Calculated properties

Compound; Symmetry; Case; Functional; Remark; Result
clean Ni(100) surface with adsorbed ethanol; -; 1.04 intact molecules per nm²; rev-vdW-DF2; -; shortest bond length between an O atom of the adsorbate and an Ni atom of the surface 2.15 angstrom
V_O + 2H defect close to the interface of SiO2 on the polar faces of GaN; -; 2.5 Å deep in a-SiO2 on Ga-face GaN (0001), interface 1; r2SCAN; "one site in one model; the defect moves or rebonds away from this site; the passivant doesn't stay bonded at the defect; not checked against measurements"; E_bind (positive = bound) referenced to 2 H atoms in vacuum, E_F = E_V of GaN 7.28 eV
hydroxylated m-HfO2 (-111) bearing 2.3 on-top and 2.3 bridge-bonded OH/nm², after replacement of OH by Cl at 4.6/nm²; -; one impact of a neutral 25 eV Ar atom, vertical incidence, aimed 0.1 Å from the highest Hf, line passing 1.97 Å from an Cl at z = +1.2 Å and 0.10 Å from an Hf at z = −0.3 Å (z up from the top), slab 0 K, at the projectile's peak force; r2SCAN+rVV10 on r2SCAN geometries; "not checked against measurements; one trajectory, not a mean"; PE vs. resting slab + distant projectile 18.23 eV
diamond (carbon); -; Al(C)-Sn(C) associate, most favourable atomic arrangement for each defect charge; HSE06; -; "relaxation volume ΔV_rel of the 0 charge state 23.7 Å³; min. slope of formation energy vs. (001) biaxial tensile strain across orientational variants of the defect, charge 0 -1278 meV/%; upper bound over defect orientations of the formation energy change per unit tensile biaxial strain in the (001) plane, defect charge 0 -1115 meV/%; strain derivative of the defect formation energy for uniaxial stress along [110] (tensile strain positive), charge state 0, minimum over defect orientations -661 meV/%; strain derivative of the defect formation energy for uniaxial stress along [110] (tensile strain positive), charge state 0, maximum over defect orientations -443 meV/%"
clean Co(0001); -; reacted ZnMe2 (split into CH3Zn (on Co) and CH3 (on Co)), θ = 1.19 nm⁻²; r2SCAN on r2SCAN+rVV10 geometries; other products may be lower; work function after adsorption 4.67 eV
freestanding TiO2 thin film with (100) surfaces and 6 cation layers derived from the orthorhombic α-PbO2-type structure (Pbcn); -; indexed in a 4.5 × 5.5 × 4.9 Å basis, double-sided HF adsorption, 1 per side per 27 Å² cell; one-shot HSE06 on r2SCAN+rVV10 orbitals and geometries; "not checked against measurements; sensitive to the arrangement of H; the k-mesh can miss a band edge"; ionisation energy (mean of both faces) 8.98 eV
outward hopping of atomic O at the Ti(0001) facet; -; 1.9 O atoms/nm², from the most stable subsurface site within 2.15 Å of the surface to the most stable surface site; rev-vdW-DF2; "this method missed its lab check; magnetic, but relaxed without spin"; "overall energy barrier without zero-point correction 0.90 eV; zero-point energy (ZPE) contribution to the activation barrier -0.04 eV; frequency factor at 300 °C 1.1e+13 s⁻¹"
ZnTe; F-43m; interstitial Na at the Te core of the 30° Shockley partial, Burgers vector 1/6⟨112⟩, line along ⟨110⟩, glide plane (111), lowest core structure found, one defect per 17.3 Å of line; r2SCAN; "this method missed its lab check in Si; includes the potential of a charged line, which depends on the cell"; dislocation binding energy of the defect with charge +1, positive if attractive 0.92 eV
the gas-phase dissociative ionization e⁻ + CoCp(PF3) → CoCp⁺ + PF3 + 2 e⁻; -; -; B2GP-PLYP-D3(BJ)//ωB97X-D3(BJ); not checked against measurements; thermodynamic threshold energy at 0 K 9.08 eV
TaHF4 + H2 → TaH2F3 + HF (gas-phase protonolysis); -; -; ωB97M-V//ωB97X-D3(BJ); "this method missed its lab check on activation energies; the saddle lies below the separated products"; 298 K activation enthalpy for the singlet channel measured from the separated-reactant asymptote 157.3 kJ/mol
h-BN; P63/mmc; Al on B's site next to B on N's site, at the measured lattice, charge -2; r2SCAN; such values missed their lab check; "initial-state contribution to the N 1s XPS binding-energy shift from the pristine crystal, averaged over 2 atoms 2.4 Å from the defect centre -2.69 eV; initial-state contribution to the N 1s XPS binding-energy shift from the pristine crystal, averaged over 2 atoms 2.6 Å from the defect centre -1.86 eV; N 1s binding energy shift relative to defect-free bulk in the initial-state approximation (single atom 2.8 Å from the defect centre) -1.56 eV; initial-state contribution to the N 1s XPS binding-energy shift from the pristine crystal, averaged over 2 atoms 3.0 Å from the defect centre -2.03 eV; initial-state contribution to the N 1s XPS binding-energy shift from the pristine crystal, averaged over 2 atoms 3.2 Å from the defect centre -2.34 eV"
reaction Al(C2H5)2* + CuI* → Al(C2H5)2I* + Cu* on Al/Cu-terminated θ-CuAl2(101); -; -; harmonic transition-state theory on r2SCAN+rVV10//rev-vdW-DF2; "the same calculation in rev-vdW-DF2 missed its lab check on barriers; a bond is so stretched that an adsorbate may be little more than its pieces"; log10(k_rev/s⁻¹) at 300 °C, per site at unit coverages 8.9
α-quartz SiO2(0001) with 9.7 geminal silanols per nm²; -; etch step (*O)2SiF2 + HF(g) + NH3(g) → (*O)SiF3 + *OH + NH3(g) (HF breaking the Si-O back bond, with NH3 as the proton's relay), 1.44 nm² cell; r2SCAN+rVV10; "this method missed its lab check on barriers; a barrierless path may exist; a better way to the gas may need less; a higher saddle may lie on the way; the saddle covers only a later part of the step"; overall activation barrier including product desorption (maximum energy increase from any state to a subsequent one) 1.47 eV
zirconium(IV) silicate; I41/amd; Pd(Zr); r2SCAN; this charge state isn't settled; "nearest-neighbor Pd-O distance (charge state +2) 1.93 angstrom; magnitude of the Pd displacement from its lattice site for defect charge +2 0.45 angstrom; nearest-neighbor Pd-O distance (charge state +1) 1.97 angstrom; magnitude of the Pd displacement from its lattice site for defect charge +1 0.44 angstrom"
molybdenum mononitride; Pnma; vacancy-assisted Sn migration, on the Mo site, paired with a V_Mo, axes b < c < a; RPBE on r2SCAN geometries; "the same calculation in r2SCAN missed its lab check; the perfect host can distort, which makes this less sure; a structure wasn't relaxed in its final electronic state"; activation energy of diffusion at a fixed vacancy concentration 1.77 eV
hafnium zirconate; Pc; Al(Zr)-Ti(Hf) associate, polar orthorhombic phase, Hf and Zr in alternate (001) planes, charge -2, spin 1/2, about C1 symmetry, nucleus: O with 1 Ti at 2.03 Å, 1 Zr at 2.06 Å and 1 Hf at 2.11 Å, 2.03 Å from the atom with the most spin; PBEsol on HSE06 geometries; -; "a_iso(¹⁷O) 4.50 MHz; ¹⁷O anisotropic HFCC A_aniso (A∥ = A_iso + 2A_aniso) -1.59 MHz; ¹⁷O quadrupole coupling constant 1.55 MHz; Voronoi atomic spin population ρ 0.010 electrons"